{"compound": "clean Si(001)-2×1", "system": "reaction SiH3Cl(g) → SiH2Cl* + H* (dissociative adsorption) at the two atoms of one dimer (bare Si and bare Si), 2.36 nm² cell", "method": "r2SCAN+rVV10", "remark": "not checked against measurements", "ΔE_ads before reaction (negative if bound) [eV]": -0.48, "reaction energy relative to the separated reactants [eV]": -2.35}
{"compound": "SiO2(101) surface (α-cristobalite) bearing 4.9 OH/nm² as single silanols", "system": "reaction O-MoCl4* + H2O → O-MoCl3(OH)* + HCl (co-reactant's ligand exchange; following O-H* + MoCl5 → O-MoCl4* + HCl; the grafted Mo is bonded to one O of the surface), 1.63 nm² cell", "method": "r2SCAN+rVV10", "remark": "not checked against measurements", "ΔE_ads before reaction (negative if bound) [eV]": -1.14, "energy of the separated products relative to the separated reactants [eV]": 0.16, "best-site reaction energy including product desorption, from separated reactants to separated products (best of the sites found) [eV]": -0.02, "ΔE_rxn from the separated reactants to the adsorbed products, prior to desorption [eV]": -0.32, "desorption energy of the gas-phase product [eV]": 0.48}
{"compound": "germanium (100)-(2×1) with a single chlorine on each dimer atom", "system": "etch step (*Ge)2GeCl2 + HCl(g) → (*Ge)GeCl3 + *GeH (HCl breaking the Ge-Ge back bond; once the site has reacted with 1 HCl), 1.28 nm² cell", "method": "r2SCAN+rVV10", "remark": "not checked against measurements; includes the strain of a crowded layer", "adsorption energy of the reactant in the initial state, negative when bound [eV]": -0.19, "reaction energy from the separated reactants to the product [eV]": -0.19}
{"compound": "otherwise H-covered Si(110)", "system": "reaction BH3(g) → BH2* + H* (dissociative adsorption; BH2 goes to the Ge atom and H to the Si atom) at two bonded surface atoms (bare Si and bare Ge), 1.25 nm² cell", "method": "HSE06-D3(BJ)//r2SCAN+rVV10 with a CCSD(T) cluster correction", "remark": "not checked against measurements", "ΔE_ads before reaction (negative if bound) [eV]": -1.45, "reaction energy relative to the separated reactants [eV]": -1.87}